Calculated properties

PBE gives tetragonal LaGeSn (I-4m2, #119) a density of states within about 0.2 eV of the Fermi energy of 0.446 states/eV per atom.
PBE+D3(BJ) gives monoclinic HfSnSe4 (P2/m, #10) a V/N of 25 Å³ per atom.
r²SCAN+D3(BJ) predicts that a sheet of CdI2-type platinum(IV) oxide (1L) has an energy of cleavage of 0.5 J/m².
LDA gives the (0 0 1) scheelite zirconium germanate surface (7.9 Å thick film) a theoretical bandgap of 3.7 eV.
r²SCAN+rVV10 predicts that a substitutional antimony impurity at the tellurium site (Sb_Te) (site 2 of 4) in trigonal TaW3Se4Te4 (P3m1, #156) (1 of 12 replaced) has a lattice parameter along the a axis of 3.457 angstrom, a lattice parameter c of 27.13 angstrom, a mean distance between the dopant and its 3 nearest neighbours of 2.755 angstrom and a change in average atomic volume of -0.394 %.
PBEsol gives orthorhombic NaLiH4N2 (Fdd2, #43) a V/N of 9 Å³ per atom.
revPBE predicts that a (111) film of Fe3Pt (thickness: approx. 11 Å) has an E_vac − E_F of 4.6 eV.
PBE+D3(BJ) predicts that a substitutional tungsten impurity at the molybdenum site (W_Mo) in hexagonal TaMoS4 (P-6m2, #187) ((0001)-oriented, in-plane biaxial strain of +1%, 1 of 4 sites doped) has a density of states within about 0.4 eV of the Fermi energy of 0.334 states/eV per atom.